BaCu(SO4)2 [P-1] by r²SCAN shifted to the HSE06 gap -> onset of direct absorption at 1 per μm 4.16 eV, computed onset above band gap 0.06 eV, onset of direct absorption at 10 per μm 5.25 eV, direct absorption at 589 nm 0.00 per μm, efficiency of an ideal solar cell 0.5 μm thick by direct absorption 0.0 %
Na3V(BO3)(PO4) [P21/m] by r²SCAN+U shifted to the HSE06 gap -> onset of direct absorption at 1 per μm 3.41 eV, computed onset above band gap 0.17 eV, onset of direct absorption at 10 per μm 5.28 eV, direct absorption at 589 nm 0.00 per μm, efficiency of an ideal solar cell 0.5 μm thick by direct absorption 0.9 %